When Tm3Os (Pnma) is calculated with anisotropic Eliashberg theory in r²SCAN, the superconducting temperature by anisotropic Eliashberg theory in r2SCAN is 0.2 K. We ran anisotropic Eliashberg theory in r²SCAN on ScZr3 (P6_3/mmc) and found that its superconducting temperature by anisotropic Eliashberg theory in r2SCAN is 0.7 K. When Cu2TeBr (P4mm) is calculated with anisotropic Eliashberg theory in r²SCAN, the superconducting temperature by anisotropic Eliashberg theory in r2SCAN is 0.3 K. When Zr4CuO2 (Cmcm) is calculated with anisotropic Eliashberg theory in r²SCAN, the superconducting temperature by anisotropic Eliashberg theory in r2SCAN is 2.1 K. We ran anisotropic Eliashberg theory in r²SCAN on PrAgAs2 (Pnma) and found that its superconducting temperature by anisotropic Eliashberg theory in r2SCAN is 0.1 K. When Zr4Ta2C5 (C2/m) is calculated with anisotropic Eliashberg theory in r²SCAN, the superconducting temperature by anisotropic Eliashberg theory in r2SCAN is 0.1 K. When Y2CdGe2 (P4/mbm) is calculated with anisotropic Eliashberg theory in r²SCAN, the superconducting temperature by anisotropic Eliashberg theory in r2SCAN is 0.0 K. When Sc5Mo2C7 (Cmmm) is calculated with anisotropic Eliashberg theory in r²SCAN, the superconducting temperature by anisotropic Eliashberg theory in r2SCAN is 0.0 K. We ran anisotropic Eliashberg theory in r²SCAN on Sc6As5S (C2/m) and found that its superconducting temperature by anisotropic Eliashberg theory in r2SCAN is 0.0 K. We ran anisotropic Eliashberg theory in r²SCAN on DyRuB2 (Pnma) and found that its superconducting temperature by anisotropic Eliashberg theory in r2SCAN is 21.7 K. We ran anisotropic Eliashberg theory in r²SCAN on HoRh2Ge2 (I4/mmm) and found that its superconducting temperature by anisotropic Eliashberg theory in r2SCAN is 0.7 K. When orthorhombic RhGe is calculated with anisotropic Eliashberg theory in r²SCAN, the superconducting temperature by anisotropic Eliashberg theory in r2SCAN is 2.6 K. Experiment gives it a superconducting temperature of 0.96 K (B31 (MnP type)).